r2SCAN with HSE06 band edges gives an O-site vacancy in Ba1 N2 O2 Si2 (space group Pbcn) (remark: further charges may be stable) a transition level above valence band (+2/+1) of 2.06 eV, a transition level below conduction band (+2/+1) of 2.38 eV, a transition level above valence band (+1/0) of 2.45 eV and a transition level below conduction band (+1/0) of 1.99 eV. DFT-r2SCAN predicts that Au2 Ga1 Y1(101̄0) surface (space group P6₃/mmc) (terminated by half a layer of Ga, with YAu₂ beneath) has a work function of 4.05 eV. r2SCAN with HSE06 band edges predicts that an O-site vacancy in α-Bi₂O₃ (space group P2₁/c) (site 4e at 0.28 0.2 0.21) (remark: further charges may be stable) has a transition level above valence band (+2/0) of 2.12 eV, a transition level below conduction band (+2/0) of 1.25 eV, a transition level above valence band (0/-2) of 2.71 eV and a transition level below conduction band (0/-2) of 0.66 eV. DFT-r2SCAN gives Ba1 P2 Ru2(101) surface (space group I4/mmm) (P-terminated, with Ru beneath) a surface energy of 1.50 J/m2.